crystal, case, functional, remark, N_s↑ − N_s↓ in the atom's PAW sphere [electrons], p contribution to the atom's net spin in its projector augmented-wave (PAW) sphere [electrons], d spin density integrated over the atom's PAW sphere [electrons]
"InGaZnO₄ (amorphous, low density, 4.75 g/cm³)", "Zn atom (neighbours O at 1.86, 1.88 and 2.02 Å; H at 1.65 Å; nearest metal Ga at 3.06 Å; 1.65 Å from the defect) at interstitial H (charge 0; as H on metal; nearest metals Zn at 1.6 Å, In at 2.1 Å, Zn at 3.2 Å, In at 3.5 Å and Ga at 3.6 Å)", LAK on r2SCAN geometries, a learned potential made the glass; the structure isn't a minimum in HSE06; this form is never the stable one in HSE06, -0.018, 0.008, 0.113